Computed values

Formula  Symmetry  Case  Theory  Remark  Result
tetragonal CsReO$_4$  I4$_1$/amd  (001) slab, 11.0 Å thick layer  HSE06@PBE  -  computed band gap 5.88 eV
Ba3Pt7Ga2  C2/m  (100) surface, 9.2 Å film  SOGGA  -  density of states within about 0.2 eV of the Fermi level 0.474 states/eV per atom
intermetallic W$_5$MoIr$_5$Cu  Pm  $\mathrm{Re_{W}}$ center (site 5 of 5), substitution level 1/10  r2SCAN+SOC  doubtful: it includes the strain energy of another functional's geometry  substitution energy -0.12 eV
AgZn2GaO4  I-42m  (100) surface, 12.0 Å film  PBEsol  -  electron affinity 6.32 eV
GeSbTe  Pnna  sheet, 2-layer slab  HSE06+D3(BJ)  -  electron effective mass 0.45 electron masses
hafnium titanium nitride (Hf$_2$Ti$_2$N$_3$)  C2/m  (001) slab, 5.1 Å thick layer  SevenNet-0 (machine-learned potential)  -  surface energy 1.52 J/m²
intermetallic Mg$_3$NbIr$_4$  P4/mmm  -  HSE06  -  density of states within about 0.4 eV of the Fermi level 0.214 states/eV per atom
RaCa2As2  P-3m1  (11-20) surface, 12.2 Å film  vdW-DF-cx  doubtful: it includes the strain energy of another functional's geometry  surface energy 0.79 J/m²